Calculated properties

amorphous oxide of Ga and Zn in the atomic ratio 1:5, O atom (bonded to 2 Ga and 2 Zn at 1.93 to 2.12 Å), no defects, quench #2 / HSE06 on r2SCAN geometries (remark: such values missed their lab check; a learned potential made the glass) / ¹⁷O NMR quadrupolar coupling parameter C_Q 2.54 MHz
the first intermediate in the aqueous cleavage of the Si-Si bond of Si(SiH3)2(OH)-SiH3 (a cluster model of silicon) by two HF, 3 further explicit waters, etchant at 1 mol/L, its parts already together, associative path; at this point: adduct / B3LYP-D4/C-PCM / internuclear distance of the scissile Si–Si bond to the leaving group 2.457 Å / new-bond length d(Si–F) 1.918 Å / entering group–reaction centre–leaving group bond angle 177 deg
Pt (space group Fm-3m), Nb on Pt's site at the intrinsic stacking fault on (111) / PBEsol on r2SCAN geometries (remark: not checked against measurements) / E_seg at the site nearest the fault plane, negative for binding -0.100 eV
bare TiN(100), ordered monolayer of the phosphonic acid C2H7O3P (R-PO(OH)2 → RPO3H* + ½ H2, R = ethyl), 3.2 molecules per nm², 2 per cell / rev-vdW-DF2 (remark: this kind of calculation missed its lab check; such changes were mostly too negative) / ΔΦ 0.34 eV